Relaxed structures from a DFT study of the reaction O-H* + InMe3 → O-InMe2* + CH4 (first ligand exchange) on amorphous HfO2 with 6.7 OH per nm²

They can include metastable forms, forms that only their symmetry keeps from distorting, and reference structures, such as a clean host or a free molecule. Many lattices were held, and may come from another functional. Learned potentials proposed many of the starting structures, and made any amorphous part.

A slab (2 C, 19 H, 28 Hf, 1 In and 63 O atoms), relaxed in r2SCAN+rVV10 with the first 49 atoms held:
113
Lattice="11.0452 0 0 -0.3012 10.8186 0 0 0 30" pbc="T T F"
H 3.936 6.808 6
O 4.147 7.473 6.655
H 0.503 1.544 7.021
H 2.618 3.776 7.005
O 1.034 0.885 7.479
O 1.971 3.436 7.627
H 6.892 8.544 7.691
O 1.544 9.102 7.87
O 9.528 8.735 8.066
Hf 3.057 7.979 8.209
H 4.377 10.627 8.22
O 2.018 6.307 8.3
O 4.565 9.685 8.312
O 6.901 8.257 8.61
Hf -0.088 9.996 8.559
O 10.165 4.413 8.75
Hf 2.333 1.742 8.914
O 4.261 1.958 8.916
Hf 1.026 4.792 8.981
H 6.879 6.044 8.958
O 9.872 0.572 9.287
O 6.962 5.309 9.578
O 7.571 2.533 9.751
Hf 8.725 8.243 9.782
O 1.72 0.124 9.932
Hf 5.617 9.168 10.042
O 1.548 3.061 10.13
Hf 8.717 4.309 10.109
O 3.958 7.954 10.117
Hf 5.618 2.347 10.356
O 9.403 6.454 10.389
O 10.53 9.066 10.431
O 5.564 0.263 10.567
Hf 8.797 1.012 10.78
O 7.66 9.826 10.836
O 0.983 5.385 10.872
O 5.046 4.194 10.951
O 6.887 7.56 10.973
O 9.74 2.813 11.216
Hf 6.206 5.764 11.69
O 1.466 8.172 11.661
Hf 0.733 10.249 11.7
Hf -0.152 6.857 11.828
Hf 0.517 3.438 11.92
O 7.726 4.499 11.956
O 4.279 2.079 12.061
O 6.846 1.814 12.203
Hf 3.387 7.977 12.179
O 5.192 9.052 12.168
O 9.972 0.175 12.257
O 4.179 6.126 12.345
O 0.994 1.493 12.354
Hf 5.157 0.3 12.627
O 10.286 5.038 12.601
O 2.783 10.192 12.551
Hf 7.381 8.701 12.744
Hf 4.038 3.961 12.819
O 9.413 8.096 12.797
O 2.068 3.99 13.145
O 6.746 6.898 13.472
O 6.701 10.472 13.477
Hf 7.483 3.152 13.584
O 5.813 4.319 13.595
O 0.441 9.913 13.728
O 0.393 6.854 13.929
Hf 10.786 1.071 13.99
O 3.019 8.133 14.24
O 8.864 1.748 14.255
O -0.043 3.173 14.254
O 4.474 0.065 14.529
Hf 10.225 5.148 14.586
Hf 10.142 8.612 14.749
O 3.896 2.783 14.827
O 8.292 4.708 14.824
O 7.94 8.778 14.838
Hf 2.248 10.104 14.752
H 5.787 4.891 14.964
Hf 7.898 0.159 15.138
O 1.571 1.218 15.068
O 6.559 1.908 15.055
Hf 1.921 3.3 15.122
O 3.189 5.239 15.076
Hf 7.42 6.709 15.386
Hf 1.93 6.856 15.352
O 9.618 10.535 15.388
O 9.466 6.846 15.622
O 0.716 5.078 15.93
O 5.868 5.339 15.88
O 0.988 8.652 15.853
Hf 4.862 1.425 15.965
O 3.092 10.797 16.691
O 6.193 10.816 16.681
H 9.532 2.998 16.925
Hf 4.133 4.824 16.883
O 6.691 7.654 16.988
H 6.058 9.912 17.016
O 2.537 3.513 17.108
H 10.792 1.775 17.198
O 2.935 6.615 17.164
H 2.756 0.126 17.397
O 5.177 2.977 17.423
H 6.122 3.14 17.535
C 10.295 2.65 17.629
H 6.121 7.176 17.609
In 0.687 4.23 18.012
H 3.053 7.083 17.995
H 9.801 2.343 18.554
O 4.792 5.666 18.599
H 5.339 5.171 19.215
H 0.775 6.674 19.159
C 1.062 5.69 19.535
H 2.126 5.692 19.779
H 0.483 5.471 20.433

A slab (2 C, 19 H, 28 Hf, 1 In and 63 O atoms), relaxed in r2SCAN+rVV10 with the first 49 atoms held:
113
Lattice="11.0452 0 0 -0.3012 10.8186 0 0 0 30" pbc="T T F"
H 3.936 6.808 6
O 4.146 7.474 6.655
H 0.503 1.544 7.021
H 2.618 3.776 7.006
O 1.034 0.885 7.479
O 1.971 3.436 7.627
H 6.892 8.544 7.691
O 1.544 9.102 7.87
O 9.528 8.735 8.066
Hf 3.057 7.979 8.209
H 4.377 10.627 8.22
O 2.018 6.307 8.3
O 4.565 9.685 8.312
O 6.901 8.256 8.61
Hf -0.088 9.996 8.558
O 10.165 4.413 8.75
Hf 2.333 1.742 8.914
O 4.261 1.958 8.916
Hf 1.026 4.792 8.981
H 6.879 6.044 8.958
O 9.872 0.572 9.287
O 6.962 5.309 9.578
O 7.57 2.533 9.751
Hf 8.725 8.243 9.782
O 1.72 0.124 9.932
Hf 5.617 9.168 10.042
O 1.548 3.061 10.13
Hf 8.717 4.309 10.109
O 3.958 7.954 10.117
Hf 5.618 2.347 10.356
O 9.403 6.454 10.39
O 10.53 9.066 10.431
O 5.564 0.263 10.567
Hf 8.797 1.012 10.78
O 7.66 9.826 10.836
O 0.983 5.385 10.872
O 5.046 4.194 10.951
O 6.887 7.56 10.973
O 9.74 2.813 11.216
Hf 6.206 5.764 11.69
O 1.466 8.172 11.661
Hf 0.732 10.249 11.7
Hf -0.152 6.857 11.828
Hf 0.517 3.438 11.92
O 7.726 4.499 11.956
O 4.279 2.08 12.061
O 6.846 1.814 12.203
Hf 3.387 7.977 12.179
O 5.192 9.052 12.168
O 9.965 0.16 12.26
O 0.987 1.477 12.341
O 4.175 6.113 12.332
Hf 5.155 0.301 12.639
O 10.298 5.04 12.594
O 2.796 10.174 12.551
Hf 7.385 8.698 12.741
Hf 4.033 3.995 12.787
O 9.415 8.091 12.796
O 2.084 3.891 13.144
O 6.74 6.891 13.464
O 6.696 10.461 13.482
Hf 7.491 3.131 13.599
O 5.795 4.274 13.606
O 0.459 9.906 13.733
O 0.403 6.869 13.916
Hf 10.793 1.058 13.986
O -0.069 3.156 14.216
O 3.031 8.114 14.245
O 8.871 1.732 14.256
O 4.437 0.16 14.526
Hf 10.237 5.158 14.58
O 8.287 4.718 14.781
Hf 10.168 8.601 14.751
O 7.949 8.766 14.834
Hf 2.273 10.099 14.752
H 5.825 4.901 14.894
O 3.21 5.197 14.988
Hf 7.915 0.141 15.135
O 1.571 1.226 15.07
O 6.583 1.878 15.08
Hf 1.855 3.316 15.128
O 3.899 2.872 15.181
Hf 7.445 6.705 15.369
Hf 1.938 6.805 15.364
O 9.632 10.522 15.392
O 9.483 6.843 15.619
O 0.766 5.05 15.816
O 5.893 5.338 15.833
O 1.011 8.612 15.863
Hf 4.946 1.377 16.107
Hf 4.207 4.598 16.709
O 3.125 10.72 16.707
O 6.252 10.732 16.711
H 8.196 3.652 17.01
O 6.709 7.635 16.99
H 6.152 9.808 17.009
O 2.363 3.577 17.213
O 3.006 6.419 17.172
H 2.501 10.817 17.434
O 5.089 2.842 17.5
H 1.681 4.175 17.548
H 6.189 7.08 17.588
H 3.21 7.05 17.866
C 8.315 3.882 18.07
H 8.616 4.929 18.175
H 9.096 3.252 18.502
O 5.148 5.346 18.503
In 6.418 3.564 19.028
H 4.628 5.669 19.243
H 4.508 2.778 20.771
C 5.575 2.96 20.913
H 6.041 2.046 21.284
H 5.707 3.739 21.667

A slab (2 C, 19 H, 28 Hf, 1 In and 63 O atoms), relaxed in r2SCAN+rVV10 with the first 49 atoms held:
113
Lattice="11.0452 0 0 -0.3012 10.8186 0 0 0 30" pbc="T T F"
H 3.936 6.808 6
O 4.147 7.473 6.655
H 0.503 1.544 7.021
H 2.618 3.776 7.005
O 1.034 0.885 7.479
O 1.971 3.436 7.627
H 6.892 8.544 7.691
O 1.544 9.102 7.87
O 9.528 8.735 8.066
Hf 3.057 7.979 8.209
H 4.377 10.627 8.22
O 2.018 6.307 8.3
O 4.565 9.685 8.312
O 6.901 8.257 8.61
Hf -0.088 9.996 8.559
O 10.165 4.413 8.75
Hf 2.333 1.742 8.914
O 4.261 1.958 8.916
Hf 1.026 4.792 8.981
H 6.879 6.044 8.958
O 9.872 0.572 9.287
O 6.962 5.309 9.578
O 7.571 2.533 9.751
Hf 8.725 8.243 9.782
O 1.72 0.124 9.932
Hf 5.617 9.168 10.042
O 1.548 3.061 10.13
Hf 8.717 4.309 10.109
O 3.958 7.954 10.117
Hf 5.618 2.347 10.356
O 9.403 6.454 10.389
O 10.53 9.066 10.431
O 5.564 0.263 10.567
Hf 8.797 1.012 10.78
O 7.66 9.826 10.836
O 0.983 5.385 10.872
O 5.046 4.194 10.951
O 6.887 7.56 10.973
O 9.74 2.813 11.216
Hf 6.206 5.764 11.69
O 1.466 8.172 11.661
Hf 0.733 10.249 11.7
Hf -0.152 6.857 11.828
Hf 0.517 3.438 11.92
O 7.726 4.499 11.956
O 4.279 2.079 12.061
O 6.846 1.814 12.203
Hf 3.387 7.977 12.179
O 5.192 9.052 12.168
O 9.972 0.175 12.258
O 4.179 6.126 12.344
O 0.993 1.494 12.355
Hf 5.157 0.3 12.627
O 10.286 5.038 12.602
O 2.783 10.192 12.552
Hf 7.381 8.7 12.745
Hf 4.038 3.961 12.819
O 9.413 8.096 12.798
O 2.068 3.99 13.144
O 6.747 6.897 13.472
O 6.701 10.472 13.476
Hf 7.483 3.152 13.585
O 5.814 4.319 13.596
O 0.441 9.913 13.728
O 0.393 6.854 13.929
Hf 10.786 1.071 13.991
O 3.019 8.133 14.24
O 8.864 1.749 14.257
O -0.043 3.173 14.255
O 4.474 0.064 14.53
Hf 10.226 5.148 14.586
Hf 10.142 8.612 14.749
O 3.896 2.783 14.825
O 8.293 4.707 14.824
O 7.94 8.778 14.838
Hf 2.248 10.103 14.752
H 5.789 4.89 14.964
Hf 7.898 0.159 15.138
O 1.571 1.218 15.069
O 6.558 1.907 15.054
Hf 1.922 3.3 15.121
O 3.189 5.239 15.076
Hf 7.42 6.709 15.387
Hf 1.93 6.855 15.351
O 9.618 10.535 15.388
O 9.466 6.847 15.623
O 0.717 5.078 15.932
O 5.87 5.339 15.88
O 0.988 8.652 15.853
Hf 4.862 1.425 15.965
O 3.091 10.798 16.692
O 6.192 10.816 16.68
H 9.53 3.011 16.934
Hf 4.134 4.824 16.882
O 6.688 7.654 16.988
H 6.057 9.911 17.015
O 2.54 3.511 17.106
H 10.794 1.785 17.185
O 2.941 6.618 17.161
H 2.754 0.131 17.396
O 5.179 2.977 17.422
H 6.124 3.138 17.537
C 10.299 2.654 17.629
H 6.119 7.174 17.608
In 0.693 4.23 18.014
H 3.056 7.087 17.992
H 9.812 2.337 18.554
O 4.789 5.661 18.602
H 5.337 5.164 19.215
H 0.806 6.672 19.164
C 1.097 5.686 19.534
H 2.165 5.684 19.758
H 0.533 5.469 20.441
